Simulation summary

We ran optB88-vdW//r2SCAN+rVV10 on the reaction N-H* + Hf(NMe2)4 → N-Hf(NMe2)3* + HNMe2 (Hf(NMe2)4 = tetrakis(dimethylamido)hafnium) on β-Si3N4(0001) with 6.0 × 10¹⁴ cm⁻² OH and 6.0 × 10¹⁴ cm⁻² NH (1.50 nm² cell) (remark: r2SCAN+rVV10 missed its lab check on barriers; from a constrained structure, not a true saddle; the slab has a lower form) and found that its activation barrier from the adsorbed state is 0.68 eV and its TS energy relative to separated reactants is -0.50 eV.

We ran ωB97M-V//ωB97X-D3(BJ) on the gas-phase diatomic SnH dissociating to Sn + H (remark: not checked against measurements; an atom's spin-orbit lowering may be too small) and found that its bond strength (BDE, 0 K) is 2.55 eV.

When the band of the Si-H stretch of SiH3 bonded to Si (one mode per cell) at the reacting site after the step SiH3Cl(g) → SiH3* + Cl* (at two bonded surface atoms (bare Si and bare Si)) on H/Si(110) (H-capped everywhere but the reacting site) (1.3 nm² cell) is calculated with rev-vdW-DF2 (remark: not checked against measurements; the product may have lower forms), the IR intensity per cell with the field normal to the surface is 0.0 km/mol.

When a Pca2_1 Hf0.5Zr0.5O2 (111) slab in vacuum (5 cation layers) (polar axis c, Hf and Zr in alternate planes, with 4 H2O taken up on each face per 45 Å² cell) is calculated with r2SCAN+rVV10 (remark: not checked against measurements; some molecules are loosely bound and turn easily; sensitive to the arrangement of H; the k-mesh can miss a band edge), the Eea relative to the bulk conduction-band edge (positively polarised face) is 0.61 eV and the EA (bulk band edge, negative polar face) is 2.05 eV.

We ran HSE06 on r2SCAN geometries on an In atom (bonded to 6 O at 2.11 to 2.53 Å) in In2O3 with an amorphous structure (defect-free, quenched sample 4) (remark: such values missed their lab check, which had only other elements; a learned potential made the glass) and found that its ¹¹⁵In nuclear quadrupole coupling constant (C_Q) is 265 MHz.

When surface-bound SiH2N(C(CH3)(NCH(CH3)2))(CH(CH3)2) on the Si-terminated (111) facet of NiSi2 is calculated with r2SCAN+rVV10//rev-vdW-DF2 (remark: the same calculation in rev-vdW-DF2 missed its lab check), the formation energy with CH4(g), NH3(g), SiH4(g) and H2(g) as reference species is 5.71 eV.

We ran ωB97M-V/SMD//B3LYP-D4 with no outer waters on [Cd(HO2)3(H2O)2]⁻ in aqueous solution (distorted trigonal bipyramidal, singlet, ligand bound by 3 O, protonated at O ×3; ligand, in any protonation state: peroxide) and found that its intrinsic atomic orbital partial charge on cadmium is 1.54 e, its IAO fragment charge averaged over the HO2 ligands is -0.82 e, its mean net charge per inner-sphere water molecule in the intrinsic atomic orbital basis is -0.05 e and its most positive IAO partial charge among the hydrogen atoms is 0.419 e.

When the reaction aniline → NHPh* + H* (by N-H scission, on the surface's metal atoms) on 0.50 ML O/W(110) in the (2×1) phase (3-fold hollow sites) (1.13 nm² cell, gas at 10 Pa) is calculated with transition-state theory on r2SCAN+rVV10 (remark: this method missed its lab check on sticking probabilities; assumes that the H is carried off; with estimated vibrations), the log10 of net reaction events per site per second at 150 °C, disregarding competing reactions is 1.7, the log10 of net reaction events per site per second at 250 °C, disregarding competing reactions is 2.0, the log10 of net reaction events per site per second at 350 °C, disregarding competing reactions is 1.5 and the log10 of net reaction events per site per second at 450 °C, disregarding competing reactions is 1.2.

When one Zn atom on a free-standing octahedral (1T) HfS2 monolayer missing one S atom from the upper face and a nearest S atom from the lower face (at the transition state for passing through) is calculated with r2SCAN+rVV10 (remark: the spin state depends on the k-mesh), the Hirshfeld moment on Zn is 0.10 Bohr magnetons and the total magnetization is 0 Bohr magnetons.

When Br atom transfer from adsorbed SiBr2Cl to the Si-terminated C54-TiSi2(111) surface, leaving SiBrCl* is calculated with RPBE//rev-vdW-DF2, the Ea from the adsorbed reactant is 0.05 eV.

When an In atom (bonded to 4 O; to 5 O without the defect; 2.25 Å from the defect) at an O vacancy holding two H (charge +2; as one H on metal and a hydroxyl; the missing O was bonded to 2 In and 1 Ga; nearest metals Ga at 1.9 Å, In at 2.3 Å, In at 2.3 Å, Ga at 3.6 Å and In at 3.7 Å) in amorphous InGaO_x (In/Ga = 1/1) is calculated with r2SCAN (remark: such values missed their lab check, which had only other elements; a learned potential made the glass), the ¹¹⁵In nuclear quadrupole coupling constant (C_Q) is -239 MHz and the η (EFG) is 0.37.

When the CN adlayer on the Si-terminated TaSi2(10-12) surface (1.53 nm² cell) is calculated with rev-vdW-DF2 (remark: not checked against measurements; the surface itself rearranges; at best metastable in rev-vdW-DF2), the Ē_f per adsorbate (θ = 9.2 nm⁻², zero of energy: CH4(g), NH3(g), H2(g)) is 2.43 eV.

We ran transition-state theory on r2SCAN on r2SCAN+rVV10 geometries on one H2 molecule in amorphous sp²-BN (remark: not checked against measurements; the glass is a bond-switching model; for the intact gas, which may also react with the glass; uncertain by an order of magnitude or more; a real film may be far more permeable; in some cells the gas reacts beyond the saddle) and found that its log10 P (P in mol m⁻¹ s⁻¹ Pa⁻¹, dilute gas, 25 °C, median of 5 cells) is -40.3, its log10 P (P in mol m⁻¹ s⁻¹ Pa⁻¹, dilute gas, 200 °C, median of 5 cells) is -30.3 and its log10 P (P in mol m⁻¹ s⁻¹ Pa⁻¹, dilute gas, 400 °C, median of 5 cells) is -25.3.

When an adatom of chlorine on the (100)-oriented iridium surface (1.7 Cl atoms/nm², most stable site) is calculated with rev-vdW-DF2 (remark: the real surface reconstructs, unlike this one), the smallest of the three chlorine vibration frequencies in the rigid-lattice approximation is 95 cm⁻¹, the middle of three vibrational eigenfrequencies with only the Cl atom free to move is 190 cm⁻¹ and the vibrational wavenumber of Cl in the frozen host (highest of its three modes) is 269 cm⁻¹.

We ran HSE06 on the F_C defect in 4H-silicon carbide (on the 2b site with 4 Si neighbours at a mean 1.88 Å) (remark: the host's gap may be too narrow) and found that its (3+/1+) defect level above the top of the valence band is 1.22 eV, its (3+/1+) defect level below the bottom of the conduction band is 1.92 eV, its (1+/0) defect level above the top of the valence band is 2.73 eV, its (1+/0) defect level below the bottom of the conduction band is 0.41 eV, its (0/1−) defect level above the top of the valence band is 2.98 eV and its (0/1−) defect level below the bottom of the conduction band is 0.15 eV.

When gaseous InMe(NH2)2 is calculated with PBE0-D3(BJ), the dipole moment is 1.64 D, the highest occupied molecular orbital (HOMO) energy is -6.55 eV, the theoretical E_gap (HOMO-LUMO) is 5.74 eV, the zero-point energy (ZPE) is 223.4 kJ/mol, the standard molar entropy S°_m(298 K) is 373 J/(mol K) and the harmonic wavenumber of the most intense infrared absorption is 340 cm⁻¹.